First-principles data

[optB88-vdW] CoIr₃Si₄ (Pm): density of states within about 0.2 eV of the Fermi level = 0.384 states/eV per atom
[GGA-PBEsol] CdCuO₂ (P-4m2): elastic constant C13 = 80.64 GPa, elastic constant C33 = 112.9 GPa, elastic constant C44 = 15.09 GPa, Poisson's ratio (Hill average) = 0.390, longitudinal speed of sound in a polycrystal = 4.832 km/s, transverse speed of sound in a polycrystal = 2.050 km/s